Simulation summary

trigonal ordered SnSSe0.75Te0.25 (space group #156) | revPBE+D3(BJ) | density of states within about 0.4 eV of the Fermi level 0.150 states/eV per atom
tetragonal TaAsP (space group #123), 1/1 SL | PBE | volume 16 Å³/atom
orthorhombic PbSnSi4Ge6 (space group #25), 1/1 SL | optB86b-vdW | density of states within about 0.4 eV of the Fermi level 0.068 states/eV per atom
hexagonal ordered Cd0.5Zn0.5Se (space group #186) | PET-OMat-S (machine-learned potential) | formation energy -0.6 eV/atom